DFT results

isoferroplatinum (FePt₃), under biaxial strain of -1.6% in the (001) plane / r2SCAN (remark: not the ground state) / ρ_calc: 18.32 g/cm³ / mean nearest-neighbor separation: 2.706 Å / minimum distance from Pt to its nearest neighbors: 2.706 Å / distance from Pt to its farthest first-shell neighbor: 2.756 Å / ε_zz (z normal to the (001) plane): 1.995 %; vs measured: unstrained FePt3 (isoferroplatinum, Pm-3m): density = 18.41 g/cm³ (calculated from X-ray cell)
orthorhombic In₄PNSb₂ [No. 38] / r2SCAN / ρ_calc: 5.740 g/cm³ / mean nearest-neighbor separation: 2.452 Å / a: 4.177 Å / unit cell dimension b: 8.480 Å / unit cell dimension c: 12.21 Å / average of the 4 shortest interatomic distances from the N site: 2.301 Å
rhombohedral Zn₃Ga [No. 166] / r2SCAN / ρ_calc: 7.263 g/cm³ / mean nearest-neighbor separation: 2.661 Å / a: 2.897 Å / unit cell dimension c: 25.09 Å / average of the 12 shortest interatomic distances from the Ga site: 2.804 Å
PtNiCu2 [I4/mmm] / r2SCAN / ρ_calc: 12.91 g/cm³ / mean nearest-neighbor separation: 2.577 Å / a: 3.645 Å / unit cell dimension c: 7.372 Å / shortest distance between platinum and a neighbouring atom: 2.577 Å
cubic K₂HfRuO₆ [No. 225] / r2SCAN / ρ_calc: 5.939 g/cm³ / mean nearest-neighbor separation: 2.112 Å / a: 7.976 Å / average of the 6 shortest interatomic distances from the Hf site: 2.073 Å
monoclinic In₂GaAlP₂As₂ [No. 8] / HSE06 / ρ_calc: 4.601 g/cm³ / mean nearest-neighbor separation: 2.446 Å / a: 13.61 Å / unit cell dimension b: 4.091 Å / unit cell dimension c: 7.087 Å / lattice parameter β (conventional cell): 100.0 deg
tetragonal MgSO₄ [No. 141] / r2SCAN / ρ_calc: 3.314 g/cm³ / mean nearest-neighbor separation: 1.588 Å / a: 6.511 Å / unit cell dimension c: 5.691 Å / average of the 8 shortest interatomic distances from the Mg site: 2.208 Å; vs measured: MgSO4 (orthorhombic): density = 2.93 g/cm³ (observed density)
Cr7Ge [Pm-3], -0.5% biaxial strain in the (001) plane / r2SCAN / ρ_calc: 7.834 g/cm³ / mean nearest-neighbor separation: 2.305 Å / minimum distance from Cr to its nearest neighbors: 2.225 Å / distance from Cr to its farthest first-shell neighbor: 2.778 Å / ε_zz (z normal to the (001) plane): 0.278 %